GaZn2Ca8 (Cm) | r2SCAN | magnetisation: 0.013 T | spin polarisation at Fermi level: -20 %
ordered Zr0.5Ti2.5Mn2 (P4/mmm) | r2SCAN | magnetisation: 0.19 T | spin polarisation at Fermi level: -45 %